First-principles data

With HSE06, we obtain for an O-site vacancy in ordered In0.25Ga1.75O3 (P-1) (site 2i at 0.06 0.27 0.04) (remark: further charges may be stable) a transition level above valence band (+2/0) of 2.62 eV and a transition level below conduction band (+2/0) of 1.31 eV. Calculations on the β-elemental tin(110) surface (outermost layer Sn, subsurface Sn) with r²SCAN yield a surface energy of 0.59 J/m². Experiment gives Sn (I41/amd) a mean surface energy of 0.685 J/m² (in Sn vapour, wire stretching). With HSE06, we obtain for vanadium (V, which isn't a vacancy) on Si's site next to a vacancy of Si in 4H-SiC (P63mc) (remark: V_Si–v_Si(0) can rearrange into a lower defect; V_Si–v_Si can rearrange into a lower defect; v_Si can rearrange into a lower defect) a binding energy (positive if they attract) (between neutral defects) of 0.99 eV. Calculations on La on Ba's site in scheelite-type BaMoO4 (I41/a) with r2SCAN with HSE06 band edges (remark: further charges may be stable) yield a unpaired electrons (charge +1) of 0.00 and a unpaired electrons (charge 0) of 1. Calculations on C10H8CdN6S2 (Cmce) with r2SCAN+rVV10 with HSE06 band edges (remark: only lower bounds) yield a n type limit below conduction band of 0.44 eV. Calculations on an As-on-Se substitution in dialuminum triselenide (Cc) (site 4a at 0.16 0.08 0.38, in the growth that favours it most) with r2SCAN+rVV10 with HSE06 band edges yield a formation energy with Fermi level at valence band top (charge +1) of 0.58 eV, a formation energy with Fermi level at valence band top (charge 0) of 1.17 eV and a formation energy with Fermi level at valence band top (charge -1) of 2.14 eV. With r²SCAN, we obtain for the (010) surface of ScGe (Cmcm) (ending in Sc over Ge) an outer atoms move out from slab middle (Sc) of -0.13 Å. Calculations on a F-on-Te substitution in ordered CdTe0.25Se0.75 (R3m) with HSE06 yield a transition level above valence band (+1/0) of 0.90 eV and a transition level below conduction band (+1/0) of 0.01 eV. Calculations on a Si–S defect pair (Si_Hf–S_O) in monoclinic hafnium(IV) oxide with r²SCAN (remark: some electrons of S_O–Si_Hf(-2) may be the host's own; a level of S_O–Si_Hf may be missing) yield a transition level above valence band (0/-2) of 4.58 eV. Calculations on Al on Zn's site in ZnIn2TeSe3 (P1) (in the growth that favours it most) with r2SCAN+rVV10 with HSE06 band edges yield a formation energy with Fermi level at valence band top (charge +1) of -0.70 eV, a formation energy with Fermi level at valence band top (charge 0) of 0.94 eV and a formation energy with Fermi level at valence band top (charge -1) of 2.98 eV. Calculations on Hf vacancy in SrHfO3 (Pnma) (in the growth that favours it most) with r2SCAN with HSE06 band edges (remark: further charges may be stable) yield a formation energy with Fermi level in mid gap of 1.93 eV. With r2SCAN+rVV10 with HSE06 band edges, we obtain for Au vacancy in BaLaAuTeSe2 (Cmcm) (in the growth that favours it most) a formation energy with Fermi level at valence band top (charge 0) of 1.01 eV and a formation energy with Fermi level at valence band top (charge -1) of 1.03 eV. Calculations on the Al2FeMn(010) surface (Pmmm) (outermost layer MnFe, subsurface 2 Al) with r²SCAN yield a work function of 3.99 eV. Calculations on WSe2 (P-6m2) with r2SCAN+rVV10 yield a layer electron affinity of 3.64 eV, a layer thickness between outermost nuclei of 3.33 Å, a layer strain when freed of 0.0 %, a layer spacing in the crystal of 7.19 Å and a shortest contact between layers of 3.85 Å. With r2SCAN+rVV10 with HSE06 band edges, we obtain for a Co-on-Cu substitution in I-copper tungsten sulfide (I-42m) (remark: further charges may be stable) a unpaired electrons (charge +1) of 3, a unpaired electrons (charge 0) of 2 and a unpaired electrons (charge -1) of 1. With r2SCAN with HSE06 band edges, we obtain for a Cl-on-O substitution in Pr5Si2O17Se3F (P-1) (site 2i at 0.36 0.67 0.09, in the growth that favours it most) a formation energy with Fermi level in mid gap of 2.00 eV. With r2SCAN with HSE06 band edges, we obtain for a F-on-O substitution in ZrCa3Si2O9 (P2_1/c) (site 4e at 0.34 0.61 0.02, in the growth that favours it most) a formation energy with Fermi level in mid gap of -0.60 eV. With r²SCAN, we obtain for the PtSr4O6(11-20) surface (R-3c) (outermost layer 2 Sr, subsurface 2 O) a surface energy of 0.92 J/m². Calculations on a P-on-Se substitution in PtGeSe (Pca2_1) (in the growth that favours it most) with r2SCAN with HSE06 band edges yield a formation energy with Fermi level in mid gap of 0.58 eV. Calculations on a S-on-Br substitution in C12H18Br4 (Cc) (site 4a at 0.29 0.46 0.64) with r2SCAN+rVV10 with HSE06 band edges yield a zero phonon line (hole capture at charge -1) of 2.78 eV, a relaxation energy (hole capture at charge -1) of 0.23 eV, a mean phonon energy (hole capture at charge -1) of 82 meV, a classical barrier to nonradiative capture (hole capture at charge -1) of 7.27 eV, an emission peak if radiative (hole capture at charge -1) of 2.56 eV and an emission width at 300 K (hole capture at charge -1) of 0.33 eV. With r2SCAN with HSE06 band edges, we obtain for a B-on-Si substitution in silicon oxide phosphate (R-3) (site 6c at 0 0 0.43) (remark: further charges may be stable) a zero phonon line (electron capture at charge 0) of 5.81 eV, a relaxation energy (electron capture at charge 0) of 2.50 eV, a mean phonon energy (electron capture at charge 0) of 75 meV, a lower bound on the Huang Rhys factor (electron capture at charge 0) of 33.3, a classical barrier to nonradiative capture (electron capture at charge 0) of 1.09 eV and an emission peak if radiative (electron capture at charge 0) of 3.31 eV. Calculations on the (011) surface of AlNbO4 (P2/c) (ending in O over Al) with r²SCAN yield a tensile surface stress averaged over directions of 0.3 N/m. With r2SCAN+rVV10, we obtain for the CdHg2SeS2(110) surface (Cmc2_1) (outermost layer HgCdSeS, subsurface Hg2S2, from the bulk band edges) an ionization potential of 5.76 eV. With r2SCAN+rVV10 with HSE06 band edges, we obtain for a H interstitial defect in hafnium(IV) sulfide (P6_3/mmc) a transition level above valence band (+1/0) of 1.85 eV, a transition level below conduction band (+1/0) of 0.03 eV, a transition level above valence band (0/-1) of 1.87 eV and a transition level below conduction band (0/-1) of 0.00 eV.